- Mo₂NbNi₃Ti₆ (Cmmm, No. 65): DFT-r2SCAN V/N 15 Å^3/atom